Compound & Method & Result \\
\hline
SiH$_3$OCH$_3$/HfSi(210) (Si termination, lattice parameters b < c < a) & rev-vdW-DF2 & ΔZPE_ads 0.02 eV; net atoms-in-molecules (AIM) charge of the adsorbate -0.65 e; adsorption-induced work function change at a coverage of one adsorbate per 1.07 nm² -0.32 eV; highest adsorbate normal-mode frequency (harmonic approximation) 3026 cm^-1 \\
AlH$_2$I on Al-terminated Ni$_2$Al$_3$(10$\bar{1}$1) & rev-vdW-DF2 & ΔZPE_ads 0.04 eV; net atoms-in-molecules (AIM) charge of the adsorbate -1.16 e; adsorption-induced work function change at a coverage of one adsorbate per 1.21 nm² 0.44 eV; highest adsorbate normal-mode frequency (harmonic approximation) 1841 cm^-1 \\